DFT results

At the optB88-vdW level, Cr5Te4Se4 (C2/m) shows a density of states within about 0.4 eV of the Fermi level of 0.407 states/eV per atom, a spin polarisation near the Fermi level of 76.26 % and a largest spin moment on one atom of 3.128 μB. At the r2SCAN level, a neutral N vacancy (4-fold site) in PdNi3N (Cm) (30-atom cell) (remark: doubtful: the average over energy may be far from the value at the Fermi level itself, and can even change the other way) shows a density of states within about 0.4 eV of the Fermi level of 1.221 states/eV per atom. According to r²SCAN+rVV10, a sheet of SiSTe (P21/c) (1 layer) has an ionization potential of 5.93 eV. According to rev-vdW-DF2, the neutral Co vacancy in SrLaCoH6 (F-43m) (36 atoms per supercell) has a density of states within about 0.4 eV of the Fermi level of 0.301 states/eV per atom, a spin polarisation near the Fermi level of 1.17 % and a largest spin moment on one atom of 0.080 μB. According to TM, a (110) slab of NaBH3 (P-1) (thickness t = 11.2 Å) (remark: doubtful: it includes the strain energy of another functional's geometry) has a surface energy of 0.25 J/m². According to r2SCAN, RbHg2InTe4 (I222) has a mean electron mass of 0.27 electron masses. According to HSE06, a (001) slab of Rb2CoO3 (Cmce) (thickness t = 13.0 Å) (remark: not the ground state; doubtful: it includes the strain energy of another functional's geometry) has a surface energy of 0.38 J/m². At the LDA level, a (100) slab of Al5PSb4 (I-4) (thickness t = 9.5 Å) shows an electron affinity of 4.64 eV. At the r²SCAN+rVV10 level, a neutral O vacancy (3-fold site) in CaNi2P2O8 (R-3) (52-atom cell) shows a net spin moment of the cell of 0.000 μB and a largest spin moment on one atom of 1.700 μB. According to r2SCAN, Y substituting for La in LaIr (P6_3/mmc) (1/16 substitution) has a substitution energy of 0.03 eV. According to LDA, the neutral N vacancy in MoN (P6_3/mmc) (supercell size: 32 atoms, chemical potential limit: N-rich) (remark: doubtful: it includes the strain energy of another functional's geometry) has a defect formation energy of 2.38 eV. At the PBEsol level, the (110) surface of Cd3ZnTe4 (Pmc21) (8.6 Å film) shows an electron affinity of 3.79 eV. At the PBEsol level, Ga substituting for Mg (site 2 of 5) in Mg14InSn (P4/mmm) (1/28 substitution) shows a density of states within about 0.4 eV of the Fermi level of 0.404 states/eV per atom. According to r2SCAN, a (100) slab of YAsO (Imm2) (thickness t = 9.8 Å) has a mean distance to the nearest neighbour of 2.319 Å, a distance between the film's outermost nuclei of 8.068 Å and a shortest distance between two atoms of 2.182 Å. At the SevenNet-l3i5 (machine-learned potential) level, Ag2Cu3In (Cm) shows a bulk modulus of 101 GPa. At the r²SCAN+rVV10 level, a neutral Ni-on-Ag antisite in NiAgIn4 (P4/mmm) (24-atom cell) shows a density of states within about 0.4 eV of the Fermi level of 0.403 states/eV per atom.